Computed values

Crystal & Symmetry & Case & Method & Result \\
\hline
YbCd2Sb2 & P-3m1 & - & LDA (VWN) & density of states within about 0.2 eV of the Fermi level 0.679 states/eV per atom \\
full-Heusler TiFe$_2$Sn & - & shear strain of +5.4% between the [001] and [110] directions & WC & density of states within about 0.2 eV of the Fermi level 0.260 states/eV per atom; mean Fermi velocity 1.533 10⁵ m/s \\
HfGe$_2$ (hafnium germanide) & P6$_2$22 & - & rev-vdW-DF2 & density of states within about 0.2 eV of the Fermi level 0.376 states/eV per atom \\
intermetallic WMoPt$_2$ & P4/mmm & using the WMoRh$_2$ cell parameters & HSE & density of states within about 0.2 eV of the Fermi level 0.593 states/eV per atom \\
AlB2-type BaGa$_2$ & - & - & DFT-LDA & density of states within about 0.2 eV of the Fermi level 0.663 states/eV per atom; mean Fermi velocity 3.076 10⁵ m/s \\
TiTaGaC (titanium tantalum gallium carbide) & P$\bar{3}$m1 & (0001) plane strained biaxially by +3% & HISS & density of states within about 0.2 eV of the Fermi level 0.267 states/eV per atom; energy relative to the unstrained cell 31.22 meV/atom; mean in-plane stress, positive in tension 11.12 GPa \\
Zr2CoNi & P21/m & +1% biaxial strain in the (001) plane & DFT-LDA & density of states within about 0.2 eV of the Fermi level 0.787 states/eV per atom; energy relative to the unstrained cell 1.655 meV/atom; mean in-plane stress, positive in tension 1.702 GPa \\
Mg3Y2Hf & P4/mmm & - & HSE & density of states within about 0.2 eV of the Fermi level 0.528 states/eV per atom \\
HfZrSe2Te2 & C2/m & -0.8% biaxial strain in the (100) plane & r2SCAN+rVV10 & density of states within about 0.2 eV of the Fermi level 0.107 states/eV per atom; energy relative to the unstrained cell 1.303 meV/atom; mean in-plane stress, positive in tension -0.882 GPa \\
intermetallic MgTa$_2$Ti & P4/mmm & - & HISS+SOC & density of states within about 0.2 eV of the Fermi level 0.606 states/eV per atom; mean Fermi velocity 3.252 10⁵ m/s \\
Nb3Rh & P4/mmm & - & GGA-PBEsol & density of states within about 0.2 eV of the Fermi level 0.877 states/eV per atom; mean Fermi velocity 3.869 10⁵ m/s; shear modulus (Hill average) 71.99 GPa; Young's modulus (Hill average) 194.3 GPa; energy relative to the Pm-3n structure 51.15 meV/atom; Poisson's ratio (Hill average) 0.349 \\
ScTiSnN (scandium titanium tin nitride) & P6$_3$mc & - & optB88-vdW & density of states within about 0.2 eV of the Fermi level 0.506 states/eV per atom \\
BaPdZn2Si & I4mm & +1.5% shear strain between [110] and [001] & r2SCAN+D3(BJ)-ATM & density of states within about 0.2 eV of the Fermi level 0.430 states/eV per atom; energy relative to the unstrained cell 0.547 meV/atom; shear stress 0.578 GPa \\
CaPtSiN & P4/nmm & - & HISS+SOC & density of states within about 0.2 eV of the Fermi level 0.164 states/eV per atom \\
IrNiGeSi & Pmn2$_1$ & - & HSE & density of states within about 0.2 eV of the Fermi level 0.117 states/eV per atom \\
V3Ag2 & I4/mmm & - & rev-vdW-DF2 & density of states within about 0.2 eV of the Fermi level 0.780 states/eV per atom \\